At the optB88-vdW level, orthorhombic ordered Hg0.25Cd0.75Te [Pmm2] (remark: doubtful: it includes the strain energy of another functional's geometry) shows a ΔH_f of -0.3 eV atom⁻¹.
According to DFT-PBEsol, tetragonal CaRu2SiP [I4mm] (on the lattice of SrRu2SiP) has a (ρλ)_c of 12.58 10⁻¹⁶ Ω m².
At the r2SCAN+SOC level, monoclinic AgAuTe2 [C2/m] shows an average volume per atom of 27 Å3/atom.
According to DFT-PBEsol, CrB-type manganese monoboride has a lowest zone-center optical phonon frequency (negative if imaginary) of 261.0 cm⁻¹.
At the DFT (r2SCAN) level, orthorhombic Sr2Au2ZnSi5 [Amm2] (+0.5% uniaxial strain along [100]) shows an a of 6.306 Å, a b-axis length of 6.189 Å, a lattice constant c of 10.13 Å, a D_calc of 6.512 g/cc, an average nearest-neighbor distance of 2.677 Å and a shortest Zn–X distance (X in the first shell) of 2.594 Å.
At the DFT (LDA) level, orthorhombic Sc4As3Se [Cmmm] shows an average volume per atom of 19 Å3/atom.
At the hybrid DFT (HSE06) level, monoclinic OsRuSb4 [P2/m] shows a calculated minimum direct band gap of 1.204 eV.
According to r2SCAN+D3(BJ), orthorhombic BiN2F5 [Immm] has an a of 4.278 Å, a D_calc of 3.908 g/cc, an average nearest-neighbor distance of 1.767 Å, a shortest F–X distance (X in the first shell) of 1.963 Å and a longest F–neighbour distance in the first coordination sphere of 2.139 Å.
According to SCAN, tetragonal Zr4ZnGa [I422] has a density of states within about 0.2 eV of the Fermi energy of 0.845 states/eV per atom.
At the DFT-PBEsol level, Ga2Al2NP3 [C2] shows a longitudinal acoustic velocity (polycrystalline average) of 7.088 km s⁻¹, a S-wave velocity of the polycrystalline material of 3.992 km s⁻¹ and a Debye temperature (elastic) of 509.9 K.
According to WC, cubic Ti8CO [Fm-3m] (remark: doubtful: it includes the strain energy of another functional's geometry) has an excess enthalpy over a mechanical mixture of Pm-3m Ti4O and Pm-3m Ti4C of -24.69 meV/atom.
At the HSE12s level, trigonal barium digermanide (BaGe2) [P-3m1] (remark: without LO-TO splitting) shows a highest Γ-point phonon frequency of 223 cm⁻¹.
At the DFT-PBEsol level, rhombohedral In4GaAs2Sb3 [R3m] (remark: without LO-TO splitting) shows a highest Γ-point phonon frequency of 208 cm⁻¹.
At the DFT (r2SCAN) level, trigonal BaTiP2O8 [P-3m1] shows a lowest zone-center optical phonon frequency (negative if imaginary) of -92.76 cm⁻¹, a mean high-frequency relative permittivity of 3.397, a directionally averaged long-wavelength refractive index of 1.843 and an optical anisotropy Δn (n_e − n_o) of -0.065.
According to r2SCAN+SOC, Li3CeBi2 [P-3m1] (+0.75% biaxial strain in the (10-10) plane) has a largest atomic spin magnetic moment of 1.018 Bohr magnetons and a maximum absolute local orbital moment of 0.228 Bohr magnetons.
At the hybrid DFT (HSE06) level, tetragonal BaPdInAl2 [I4mm] shows a density of states within about 0.2 eV of the Fermi energy of 0.412 states/eV per atom.
At the rVV10 level, YAlI4 [C2/m] shows an average volume per atom of 41 Å3/atom.
At the DFT (LDA) level, rhombohedral Nb2Ti3Ir [R-3m] (on the lattice of Zr2Ti3Ir) shows a density of states within about 0.2 eV of the Fermi energy of 1.077 states/eV per atom.
At the hybrid DFT (HSE06) level, tetragonal Ge2SiC [P-4m2] (at 3 GPa) shows a calculated electronic band gap of 0.0 eV.
According to hybrid DFT (HSE06), tetragonal CuAuSn [I4/mmm] (+4.5% uniaxial strain along [110]) (remark: doubtful) has a strain energy per atom of 9.398 meV/atom.
According to DFT (r2SCAN), tetragonal Co4Rh [I4/m] has a density of states within about 0.4 eV of the Fermi energy of 0.823 states/eV per atom, a degree of spin polarisation around E_F of -64.39 %, a highest Gamma-point phonon wavenumber of the calculated cell of 251.1 cm⁻¹ and a largest atomic spin magnetic moment of 2.022 Bohr magnetons.
According to DFT (r2SCAN), rhombohedral Ga4PBiSb2 [R3m] has an average volume per atom of 27 Å3/atom.
According to DFT (LDA), monoclinic SnCO2Cl [C2/m] has a mean high-frequency relative permittivity of 3.973 and a directionally averaged long-wavelength refractive index of 1.993.
According to DFT (r2SCAN), A15 Nb3Rh (+0.5% uniaxial strain along [110]) has a D_calc of 9.275 g/cc, an average nearest-neighbor distance of 2.649 Å, a shortest Nb–X distance (X in the first shell) of 2.572 Å, a longest Nb–neighbour distance in the first coordination sphere of 3.162 Å and a mean lateral strain ε_lat of -0.165 %.